Calculated properties

## FeRhSb4 (space group #2)
r²SCAN results
field gradient Vzz (Fe): -5.60 ×10²¹ V/m²
field gradient's asymmetry (Fe): 0.09
field gradient Vzz (Rh): -3.40 ×10²¹ V/m²
field gradient's asymmetry (Rh): 0.97

## Mn2(SO4)(OH)2 (space group #15)
r²SCAN+U results
hole mass (at 15° from the normal to the ab plane): 2.9 m_e
hole mass (along b): 11 m_e
hole mass (at 15° from a): 40 m_e

## La2TiIr3Ge4 (space group #115)
r²SCAN results
electrons per atom (filled shells, La 5d): 2.1
band centre from the Fermi level (filled shells, La 5d): -2.73 eV
electrons per atom (filled shells, La 4f): 0.2
band centre from the Fermi level (filled shells, La 4f): -1.70 eV
electrons per atom (filled shells, Ti 3d): 2.8
band centre from the Fermi level (filled shells, Ti 3d): -1.61 eV

## Cu3GeS4 (space group #121)
r²SCAN results
quadrupole coupling size (S): 20.7 MHz
highest NQR line (S): 10.3 MHz

## Ag9AlS6 (space group #1)
r²SCAN results
elastic constant (C44): 8.9 GPa
elastic constant (C55): 10.6 GPa
elastic constant (C66): 13.2 GPa
elastic constant (C14): -0.1 GPa
elastic constant (C15): 1.0 GPa
elastic constant (C16): 1.1 GPa

## SrEuCu2Sn4 (space group #38)
r²SCAN results
states at the Fermi level per eV per atom of its element (Sr 4d): 0.28
states at the Fermi level per eV per atom of its element (Eu 5d): 0.37
states at the Fermi level per eV per atom of its element (Eu 4f): 0.59
states at the Fermi level per eV per atom of its element (Cu 3d): 0.095
states at the Fermi level per eV per atom of its element (Sn 5s): 0.041
states at the Fermi level per eV per atom of its element (Sn 5p): 0.29

## Y2Rh4IrB4 (space group #69)
r²SCAN results
interband ε2 (0.5 eV): 26
interband ε2 (0.75 eV): 23
interband ε2 (1 eV): 24
interband ε2 (1.25 eV): 35
interband ε2 (1.5 eV): 29
interband ε2 (2 eV): 21

## Ba2LuSbO6 (space group Fm-3m)
r²SCAN shifted to the HSE06 gap results
refractive index at long wavelengths: 1.95
electronic permittivity: 3.80
refractive index at 589 nm: 1.98
Abbe number: 46
onset of direct absorption at 1 per μm: 5.65 eV
calculated onset above band gap: 0.24 eV

## Y3Co4Ga2 (space group C2/m)
r²SCAN results
formation energy: -0.31 eV/atom

## InOCl (space group #59)
r²SCAN+rVV10 shifted to the HSE06 gap results
refractive index at long wavelengths: 1.85
electronic permittivity: 3.44
refractive index at 589 nm: 1.89
birefringence at long wavelengths: 0.099
birefringence at 589 nm: 0.105
Abbe number: 33

## NbVB3 (space group #63)
r²SCAN results
nearest neighbours (B–B): 1.77 Å
nearest neighbours (V–B): 2.23 Å
nearest neighbours (Nb–B): 2.39 Å

## TlIn3S5 (space group C2/m)
r²SCAN results
distance to the next valence band: 0.04 eV

## C8H12O8Si (space group #114)
r²SCAN+rVV10 results
electron effective mass: 2.60 m_e

## Cs6HoS4 (space group #186)
r²SCAN+rVV10 results
volume: 40.6 Å³/atom

## Na8SnP4 (space group #227)
r²SCAN results
mean Bader basin volume (Na): 11.0 Å³
mean Bader basin volume (Sn): 20.7 Å³
mean Bader basin volume (P): 50.0 Å³

## BaCa2PdO5 (space group #71)
r²SCAN results
quadrupole coupling size (Ca): 2.15 MHz
highest NQR line (Ca): 0.450 MHz

## C20H18N4 (space group #2)
r²SCAN+rVV10 results
calculated band gap: 2.01 eV

## ZrPd6Pt5 (space group #71)
r²SCAN results
unscreened plasma energy of free electrons: 3.70 eV
least unscreened plasma energy over polarisations: 3.32 eV
lowest plasmon: 22.31 eV
plasmonic quality −ε1/ε2 at 633 nm: 0.50
sunlight absorbed by an opaque piece: 30 %
daylight through a 10 nm film: 19 %

## RbZnPuSe3 (space group Cmcm)
r²SCAN+rVV10 results
site moments (Pu): 4.83 μB

## LiVN2 (space group #33)
r²SCAN results
electron density of states mass: 2.5 m_e
effective density of conduction states at 300 K: 1e+20 per cm³
distance to the next conduction band: 0.00 eV
hole mass: 1.7 m_e
hole density of states mass: 4.6 m_e
effective density of valence states at 300 K: 2.4e+20 per cm³

## AsF3 (space group #33)
HSE06 results
calculated band gap: 6.71 eV

## CsAgCu2S2 (space group #12)
r²SCAN+rVV10 results
hole mass (along b): 0.39 m_e
hole mass (at 6° from the normal to the bc plane): 1.3 m_e
hole mass (at 6° from c): 2.1 m_e

## LiPbYS3 (space group #12)
r²SCAN results
formation energy: -1.61 eV/atom

## Sc6SnAs2Te3 (space group #12)
r²SCAN results
electrons per atom (filled shells, As 4s): 1.6
band centre from the Fermi level (filled shells, As 4s): -11.50 eV
electrons per atom (filled shells, As 4p): 4.1
band centre from the Fermi level (filled shells, As 4p): -3.42 eV
electrons per atom (filled shells, Te 5s): 1.7
band centre from the Fermi level (filled shells, Te 5s): -12.39 eV

## Na3LiNp2Se6 (space group #12)
r²SCAN+rVV10 results
distance to the next valence band of its spin: 0.01 eV

## La2YAlN (space group #123)
r²SCAN+rVV10 results
remark: metallic, and in good metals electrons carry most of the heat
bulk over shear modulus: 1.52
longitudinal sound speed: 5.15 km/s
transverse sound speed: 3.05 km/s
mean sound speed: 3.38 km/s
Debye temperature: 345 K
minimum lattice thermal conductivity: 0.74 W/(m K)

## Sc2Ti2O7 (space group C2/m)
r²SCAN results
electron density of states mass: 7.2 m_e
effective density of conduction states at 300 K: 4.9e+20 per cm³
distance to the next conduction band: 0.08 eV
hole mass: 1.9 m_e
hole density of states mass: 3.8 m_e
effective density of valence states at 300 K: 1.9e+20 per cm³

## LiAm(CN2)2 (space group P21/m)
r²SCAN results
hole mass (at 11° from [10−1]): 1.9 m_e
hole mass (at 22° from [101]): 2.8 m_e
hole mass (along b): 2.9 m_e

## AcSCl (space group #14)
r²SCAN+rVV10 results
bulk modulus: 35 GPa

## CaBi2TaO8 (space group #65)
r²SCAN results
mean Bader basin volume (Ca): 11.6 Å³
mean Bader basin volume (Bi): 14.3 Å³
mean Bader basin volume (Ta): 9.2 Å³
mean Bader basin volume (O): 14.6 Å³

## NiCuAs (space group #129)
r²SCAN results
quadrupole coupling size (Cu): 15.4 MHz
highest NQR line (Cu): 7.68 MHz
field gradient Vzz (As): -8.45 ×10²¹ V/m²
field gradient's asymmetry (As): 0.00
quadrupole coupling size (As): 63.5 MHz
highest NQR line (As): 31.8 MHz

## PtC10N2H8Cl4 (space group P-1)
r²SCAN+rVV10 shifted to the HSE06 gap results
refractive index at 589 nm (at 41° from b): 1.73
refractive index at 589 nm (at 34° from a): 2.01
refractive index at 589 nm (at 9° from c): 2.09